Calculated properties

MgCo4Al8 in I4/mmm / DFT (r2SCAN) / mean atoms-in-molecules (AIM) basin volume for Mg: 5.9 Å³ / mean atoms-in-molecules (AIM) basin volume for Co: 23.4 Å³ / mean atoms-in-molecules (AIM) basin volume for Al: 9.8 Å³
AlSiTa in Fdd2 / DFT (r2SCAN) / formation enthalpy: -0.38 eV per atom
C5H8S2 in P21/c / r2SCAN+rVV10 / bulk modulus B$_{0}$: 13 GPa
Y3Zn4Ge4 in Immm / DFT (r2SCAN) / mean imaginary dielectric constant ε₂ due to interband transitions at wavelengths of 800 to 2500 nm: 20
CuNiSe2 in P-1 / DFT (r2SCAN) / mean atoms-in-molecules (AIM) basin volume for Cu: 12.2 Å³ / mean atoms-in-molecules (AIM) basin volume for Ni: 11.6 Å³ / mean atoms-in-molecules (AIM) basin volume for Se: 21.4 Å³
VBr$_{2}$·2H$_{2}$O in C2/m / r2SCAN+U+rVV10 / V/N: 13.9 Å^3/atom
B$_{2}$Co$_{2}$N$_{3}$Sc$_{3}$ in I4/mmm / DFT (r2SCAN) / Fermi-level density of states: 0.23 per eV per atom
Cu$_{2}$Se$_{3}$SnTeZn in Cm / hybrid DFT (HSE06) / theoretical VBM–CBM gap: 0.53 eV
Al$_{3}$LaMg in I$\bar{4}$m2 / DFT (r2SCAN) / V$_{zz}$(La): 6.43 ×10²¹ V/m² / (V$_{xx}$ − V$_{yy}$)/V$_{zz}$ at the La site: 0.00 / La quadrupolar coupling constant C$_{Q}$ (absolute value): 32.0 MHz / highest pure quadrupole resonance frequency of lanthanum: 6.86 MHz / V$_{zz}$(Mg): -1.20 ×10²¹ V/m² / (V$_{xx}$ − V$_{yy}$)/V$_{zz}$ at the Mg site: 0.00
strontium tellurite in C2 / DFT (r2SCAN) / stiffness coefficient c$_{11}$: 63.3 GPa / stiffness coefficient c$_{12}$: 21.7 GPa / stiffness coefficient c$_{13}$: 23.9 GPa / stiffness coefficient c$_{22}$: 87.6 GPa / stiffness coefficient c$_{23}$: 26.8 GPa / stiffness coefficient c$_{33}$: 48.7 GPa
BiGaO$_{3}$ in Cm / DFT (r2SCAN) / hole effective mass along the b axis: 0.68 m_e / effective mass of holes normal to the (100) plane: 0.88 m_e / c-axis hole mass m$_{h}$,c: 5.0 m_e
NpSbSe$_{4}$ in C2/m / r2SCAN+rVV10 / distance between the nearest antimony and selenium atoms: 2.77 Å / distance between the nearest neptunium and selenium atoms: 2.81 Å
I$_{6}$RbSnTm in P312 / hybrid DFT (HSE06) (remark: 4f levels left out) / theoretical VBM–CBM gap: 3.58 eV
C$_{3}$HF$_{6}$KO$_{4}$S$_{2}$ in C2/c / r2SCAN+rVV10 shifted to the HSE06 gap / refractive index (589 nm, nearly ⊥ bc plane): 1.52 / refractive index n along [010] at λ = 589 nm: 1.58 / n at 589 nm along the indicatrix axis 3° from the crystallographic c axis: 1.64
ScZn2Sn2 in Cmcm / DFT (r2SCAN) / theoretical SOC-corrected band gap: 0.00 eV
Ba6Sb3IBr2 in C2/m / r2SCAN+rVV10 / theoretical minimum direct band gap: 1.16 eV / theoretical SOC-corrected band gap: 0.98 eV
RbBiO2 in C2/c / DFT (r2SCAN) / Bi quadrupolar coupling constant C$_{Q}$ (absolute value): 659 MHz / highest pure quadrupole resonance frequency of bismuth: 102 MHz / V$_{zz}$(O): 8.00 ×10²¹ V/m² / (V$_{xx}$ − V$_{yy}$)/V$_{zz}$ at the O site: 0.41 / O quadrupolar coupling constant C$_{Q}$ (absolute value): 4.95 MHz / highest pure quadrupole resonance frequency of oxygen: 1.44 MHz
AuScO2 in P63/mmc / hybrid DFT (HSE06) / theoretical VBM–CBM gap: 3.01 eV
HfNi15Zn4 in P4/mmm / DFT (r2SCAN) / net magnetic moment μ: 0.29 μB/atom
BaSc$_{4}$Zn$_{5}$ in P4/mmm / DFT (r2SCAN) (remark: metallic, and in good metals electrons carry most of the heat) / Pugh's ratio B/G: 1.68 / longitudinal acoustic velocity: 4.70 km s⁻¹ / transverse sound velocity: 2.71 km s⁻¹ / v$_{m}$: 3.01 km s⁻¹ / T$_{Debye}$: 326 K / lower limit of lattice thermal conductivity: 0.75 W m-1 K-1
GaS$_{5}$Sc$_{7}$ in Cmcm / DFT (r2SCAN) / formation enthalpy: -1.76 eV per atom
Sc6Ge2Te3S in C2/m / DFT (r2SCAN) / mean imaginary dielectric constant ε₂ due to interband transitions at wavelengths of 800 to 2500 nm: 8.2
Ni5Pd6Cu in Immm / DFT (r2SCAN) / V/N: 13.0 Å^3/atom
NiSe$_{6}$V$_{2}$ in C2/m / r2SCAN+rVV10 / σ$_{abs}$/V for a small spherical nanoparticle in water at λ = 400–700 nm: 11 μm²/μm³ / σ$_{abs}$/V for a small spherical nanoparticle in water at λ = 700–1350 nm: 3.8 μm²/μm³
BIrRh$_{2}$Zr in P4/mmm / DFT (r2SCAN) / B 2p orbital occupancy per atom: 2.5 / occupied B 2p band center relative to the Fermi level: -5.65 eV
Ru$_{3}$Zr$_{7}$ in P6$_{3}$mc / DFT (r2SCAN) / V$_{zz}$(Ru): 13.2 ×10²¹ V/m² / (V$_{xx}$ − V$_{yy}$)/V$_{zz}$ at the Ru site: 0.80 / Ru quadrupolar coupling constant C$_{Q}$ (absolute value): 147 MHz / highest pure quadrupole resonance frequency of ruthenium: 40.2 MHz
TaV2Mo2 in R-3m / DFT (r2SCAN) / shear elastic modulus: 76.0 GPa / E: 205 GPa / Poisson ratio (ν): 0.35 / D$_{calc}$: 10.4 g/cm^3 / bulk modulus B: 224 GPa / universal elastic anisotropy index: 0.70
Au$_{4}$CaZn$_{9}$ in I4/mcm / DFT (r2SCAN) / V/N: 16.8 Å^3/atom
GePd$_{8}$Ti$_{2}$ in Immm / DFT (r2SCAN) / orbital-resolved DOS at E$_{F}$ for Ti 3d (eV⁻¹ per Ti atom): 0.79 / orbital-resolved DOS at E$_{F}$ for Pd 4d (eV⁻¹ per Pd atom): 0.19 / orbital-resolved DOS at E$_{F}$ for Ge 4s (eV⁻¹ per Ge atom): 0.031 / orbital-resolved DOS at E$_{F}$ for Ge 4p (eV⁻¹ per Ge atom): 0.26
MgBr$_{2}$·H$_{2}$O in Pnma / hybrid DFT (HSE06) / theoretical VBM–CBM gap: 5.77 eV
niobium metal in Fddd / DFT (r2SCAN) / D$_{calc}$: 8.41 g/cm^3 [experiment: Nb (Im-3m): density = 8.57 g/cm³ (at STP)]
In$_{2}$Mg$_{5}$Ti in Amm2 / DFT (r2SCAN) / stiffness coefficient c$_{44}$: 21.8 GPa / stiffness coefficient c$_{55}$: 32.0 GPa / stiffness coefficient c$_{66}$: 26.5 GPa